Calculated properties

Calculations on the gas-phase dissociative electron attachment e⁻ + MoCpBr → MoCp + Br⁻ with r²SCAN-D4//ωB97X-D3(BJ) (remark: not checked against measurements) yield an Eth (thermochemical, 0 K) of 1.35 eV.
With r²SCAN+rVV10, we obtain for o-HfO₂ (Pca2₁, polar) ((101) film at -2% biaxial strain, uniform polarization reversal with oxygen crossing the cation planes, through Pbcm) a V/N_cation at the transition state of 31.79 Å³ and a theoretical bandgap energy (at the transition state) of 4.98 eV.
Calculations on a nitrogen interstitial (Nᵢ) in wurtzite zinc(II) oxide (charge +2, spin 1/2, about Cs symmetry, nucleus: Zn with 4 O at 1.93 to 2.15 Å, 2.88 Å from the atom with the most spin, mean of 2 alike) with hybrid DFT (HSE06) (remark: this charge is never the stable one) yield a zinc-67 nuclear quadrupole coupling constant (NQCC) of 34.3 MHz, an electric field gradient asymmetry parameter of 0.13, a N↑ − N↓ in the atom's Voronoi cell of 0.007 electrons, a local s-channel spin population (PAW-sphere projection) of 0.002 electrons, a spin-up minus spin-down p occupation in the atom's PAW sphere of 0.003 electrons and a d-projected spin magnetization within the atom's PAW sphere of 0.003 electrons.
Calculations on the reaction SiPh(OMe)3 → SiPh(OMe)2* + OMe* (SiPh(OMe)3 = trimethoxy(phenyl)silane) on clean Cu(111) (1.48 nm² cell) with rev-vdW-DF2//r²SCAN+rVV10 (remark: not checked against measurements) yield a reaction energy from the separated reactants to the adsorbed products of -0.11 eV.
Calculations on MoOF on O/Mo(110) at an O precoverage of 6.2 atoms/nm² (1.12 nm² cell) with RPBE//rev-vdW-DF2 (remark: the same calculation in rev-vdW-DF2 missed its lab check on clean surfaces; the layer rearranges into a higher form than its reference, and a lower one may exist) yield an adsorption energy ΔE_ads (exothermic negative) of -3.51 eV and an adsorption energy penalty vs. the clean surface (positive = weaker binding) of 0.87 eV.
Calculations on an isolated neutral Mn–In atom pair (lowest electronic state found) with scalar-relativistic r²SCAN yield a ΔE from the lowest to the next-lowest electronic configuration found at R = 0.9 Å of 0.45 eV, a ΔE from the lowest to the next-lowest electronic configuration found at R = 1 Å of 0.14 eV, a ΔE from the lowest to the next-lowest electronic configuration found at R = 1.1 Å of 0.32 eV, a ΔE from the lowest to the next-lowest electronic configuration found at R = 1.2 Å of 0.23 eV, a ΔE from the lowest to the next-lowest electronic configuration found at R = 1.3 Å of 0.48 eV and a ΔE from the lowest to the next-lowest electronic configuration found at R = 1.4 Å of 0.13 eV.
With DFT (r2SCAN), we obtain for Mn_Al at the (110) APB in cubic ruthenium monoaluminide (space group Pm3̄m, #221) (with a shift of 1/2[1-11], after sliding sideways from the ideal structure) a μ(Mn) at the nearest site to the fault plane of 3.20 Bohr magnetons and a magnetic moment of Mn far from the fault of 2.96 Bohr magnetons.
With HISS, we obtain for interstitial O in amorphous In-Ga-Zn oxide (In:Ga:Zn = 2:1:3) (at a site where it rests at charge 0 as a peroxide ion, with O bonded to Zn at 2.14 Å, In at 2.27 Å, In at 2.34 Å, and O bonded to Zn at 2.06 Å, Zn at 2.07 Å, Ga at 2.23 Å) (remark: a learned potential made the glass; not checked against measurements, and a related check on crystals missed; a single hole may be bound too weakly; one site in one model) a (0/-) thermodynamic transition level below the conduction band edge of -0.03 eV and a (0/-) thermodynamic transition level above the valence band edge of 3.16 eV.
Calculations on HBr adsorbed on bare β-Mo2N(001) (coverage 0.69 per nm², intact) with RPBE (remark: the same calculation in r2SCAN+rVV10 missed its lab check; the surface is metastable, as it has a lower form; at best metastable, as a reacted form is lower in r2SCAN+rVV10) yield an adsorbate binding energy Eb (more negative = stronger binding) of -0.05 eV.
With PBEsol on r²SCAN geometries, we obtain for substitutional aluminum on an zirconium site in a-Ru₅₀Zr₅₀ (mean over sites) (remark: not checked against measurements; a learned potential made the glass; only 1 site gave a value) a substitutional formation energy referenced to bulk Al and bulk Zr of 0.36 eV.
Calculations on platinum on the hafnium site (Pt_{Hf}) in monoclinic hafnium zirconate (space group Pc, #7) (net spin 1 μB at charge -3 and 0 μB at charge -4) with DD-r²SCAN (remark: it has rearranged away from the named sites; one charge is never the lowest (negative U)) yield a ΔQ (-3/-4) of 13.01 amu^½ Å and a ΔR_max between charge states -3 and -4 of 0.85 Å.
With optB88-vdW//r²SCAN+rVV10, we obtain for the reaction [C2H5O]* + Hf(NMe2)4 → NMe2* + [C2H5O]Hf(NMe2)3 (Hf(NMe2)4 = tetrakis(dimethylamido)hafnium) at a full inhibitor layer of ethanol (bound by EtOH + OH* → C2H5O* + H2O; 5.4 per nm²) on non-crystalline Al₂O₃ with 7.2 surface OH groups per square nanometer (1.11 nm² cell) (remark: not checked against measurements; from a constrained structure, not a true saddle; one patch of a glass that a learned potential made; the products lie above the transition state; the slab has a lower form) an ETS relative to the separated reactants of 0.07 eV.
Calculations on a surface W atom (bonded to 10 W, and to N of the adsorbate; 0.1 Å above the adsorbate-free surface's top heavy atom; one of 2 alike) beside intact adsorbed N2 on clean W(110) (coverage 0.88 per nm²) with r²SCAN ΔSCF on r²SCAN+rVV10 geometries (remark: its lab check passed, but had no case like this) yield a W 4f7/2 core-electron binding energy (CEBE) from EF on a scale anchored to one measured line of 31.48 eV, a W 4f7/2 binding energy shift relative to the substrate peak of 0.09 eV, an initial-state contribution to the substrate-referenced tungsten 4f7/2 binding-energy shift of 0.22 eV and a final-state term of ΔEB(W 4f7/2) relative to the substrate peak of -0.13 eV.
With transition-state theory on rev-vdW-DF2//r²SCAN+rVV10 (no better than guessing on published processes), we obtain for the initial uptake of (cyclopentadienyl)trimethoxohafnium with no inhibitor on bare Cu(111) versus β-Si₃N₄(0001) with 6.0 OH and 6.0 NH per nm² (precursor at 10 Pa) (remark: this method missed its lab check on sticking probabilities; first steps on ideal surfaces, not a film's selectivity; the limits are for a further step that takes 1 s or no time; the slab has a lower form; this approach missed its lab check on selectivity) a lower-bound log₁₀ uptake-rate ratio, Cu(111)/hydroxylated Si₃N₄, at 150 °C of -7.4, a lower-bound log₁₀ uptake-rate ratio, Cu(111)/hydroxylated Si₃N₄, at 250 °C of -8.1, a lower-bound log₁₀ uptake-rate ratio, Cu(111)/hydroxylated Si₃N₄, at 350 °C of -8.3, an upper bound of log10 of the Cu(111)-to-hydroxylated-Si₃N₄ uptake-rate ratio at 150 °C of -6.2, an upper bound of log10 of the Cu(111)-to-hydroxylated-Si₃N₄ uptake-rate ratio at 250 °C of -5.0 and an upper bound of log10 of the Cu(111)-to-hydroxylated-Si₃N₄ uptake-rate ratio at 350 °C of -4.1.
With r²SCAN+rVV10, we obtain for Pca2₁ HfO₂ with 3.12% Mg on cation sites, compensated by vacancies on 1.56% of O sites ((001) film at -3% biaxial strain, one quasi-random Hf31MgO63 cell, uniform polarization reversal with the polar and spacer layers swapping roles) (remark: not checked against measurements) a barrier height for polarization switching of 88.8 meV per formula unit, an end-point energy difference of the switching path (final minus initial) at fixed dopant arrangement of 28.2 meV per formula unit and a spontaneous polarization Ps (half the switched charge along c) of 60.0 μC/cm2.
With r²SCAN with HSE06 band edges, we obtain for Cd on Zr's site in ZrO2 (space group P42/nmc) (in the growth that favours it most, with chemical potentials relative to the elements of -1.42 eV for Cd and -8.96 eV for Zr) (remark: not checked against measurements) an E_f(q = 0, EF = E_VBM) of 3.25 eV, an E_f(q = -1, EF = E_VBM) of 4.98 eV, an E_f(q = -2, EF = E_VBM) of 6.01 eV and a defect formation energy with EF halfway between the VBM and CBM of 0.30 eV.